{"formula": "WMoS3Se", "case": "two-dimensional crystal, +2% uniaxial strain in its plane, at right angles to a shortest lattice vector, other dimensions held", "xc": "GFN1-xTB (tight binding)", "calculated minimum vertical band gap [eV]": 1.589}
{"formula": "triclinic NO2 (nitrogen dioxide)", "sg": "P-1, no. 2", "case": "at 3 GPa", "xc": "r2SCAN+rVV10", "calculated minimum vertical band gap [eV]": 2.689}